When orthorhombic PdNi$_2$AgSn$_2$ [Cmmm, #65] (+2.4% biaxial (100) strain at constant perpendicular cell length) is calculated with HSE06 hybrid DFT, the average DOS within approximately ±0.2 eV of the Fermi level is 0.427 states/eV per atom, the E(ε) − E(0) is 15.15 meV/atom and the average in-plane stress (tensile positive) is 5.279 GPa.